Task: estimate the r2SCAN+rVV10 result for the reaction MoO2Cl2 → MoO2Cl* + Cl* at a full inhibitor layer of 1,2,4-triazole (bound by triazole → C2H2N3* + ½ H2; 5.6 per nm²) on bare TiN(100) (1.78 nm² cell).
Answer: dTS(Mo–Cl), reacting atoms 3.43 Å and dTS(Cl–Ti), reacting atoms 3.81 Å

Q: What does r2SCAN+rVV10 give for the reaction MoO2Cl2 → MoO2Cl* + Cl* at a full inhibitor layer of bis(dimethylamino)dimethylsilane (bound by SiMe2(NMe2)2 → SiC6H17N2* + ½ H2; 1.2 per nm²), less one molecule per cell, on clean (111) facet of Pt (in-plane cell area 1.67 nm²)?
A: The dTS(Mo–Cl), reacting atoms is 3.07 Å and the dTS(Cl–Pt), reacting atoms is 2.85 Å.

Q: What does r2SCAN+rVV10 give for the reaction MoOCl4 → MoOCl3* + Cl* at a full inhibitor layer of aniline (bound by aniline → C6H6N* + ½ H2; 2.0 per nm²) on bare W(110) (1.48 nm² cell)?
A: The dTS(Mo–Cl), reacting atoms is 2.90 Å, the dTS(Mo–W), reacting atoms is 2.70 Å and the dTS(Cl–W), reacting atoms is 2.52 Å.

Task: estimate the r2SCAN+rVV10 result for the reaction MoOCl4 → MoOCl3* + Cl* at a full inhibitor layer of butanal (bound by butanal → C4H7O* + ½ H2; 5.9 per nm²) on clean (110) facet of Mo (in-plane cell area 1.54 nm²) (remark: an unconfirmed saddle; the inhibitors move aside, over an unknown barrier).
Answer: shorter forming-or-breaking Mo-Cl distance at the TS 2.65 Å and longer of the two reacting Mo-Cl distances at the TS 3.53 Å

Task: estimate the r2SCAN+rVV10 result for the reaction MoCl5 → MoCl4* + Cl* at a full inhibitor layer of bis(dimethylamino)dimethylsilane (bound by SiMe2(NMe2)2 → SiC6H17N2* + ½ H2; 1.9 per nm²), less one molecule per cell, on bare Ru(0001) (1.57 nm² cell).
Answer: dTS(Mo–Cl), reacting atoms 3.05 Å and dTS(Cl–Ru), reacting atoms 2.44 Å

Task: estimate the r2SCAN+rVV10 result for the reaction MoO2Cl2 → MoO2Cl* + Cl* at a full inhibitor layer of ethanol (bound by EtOH → C2H5O* + ½ H2; 4.7 per nm²), less one molecule per cell, on clean (111) facet of Cu (in-plane cell area 1.48 nm²) (remark: the inhibitors move aside, over an unknown barrier).
Answer: dTS(Mo–Cl), reacting atoms 3.30 Å, dTS(Cl–Cu), reacting atoms 2.24 Å and dTS(Mo–Cu), reacting atoms 2.51 Å